Computed values

formula	system	method	remark	quadrupole coupling constant C_Q(²⁷Al) [MHz]	spin-up minus spin-down electron count in the atom's Voronoi cell [electrons]
wurtzite AlN	vanadium substituting for Al, charge -1, spin 3/2, about C1 symmetry, nucleus: Al with 4 N at 1.84 to 1.91 Å, 3.14 Å from the atom with the most spin	PBEsol on HSE06 geometries	-	-4.41	0.017
θ-Al2O3	Si substituting for Al, charge 0, spin 1/2, on the Al site with 4 O at a mean 1.77 Å, about C1 symmetry, nucleus: Al with 6 O at 1.82 to 2.01 Å, 3.28 Å from the atom with the most spin	r²SCAN on HSE06 geometries	this charge is never the stable one	-4.94	0.018